Computed values

TaPbGe2 (Pmm2) by PBEsol => enthalpy of formation 0.7 eV per atom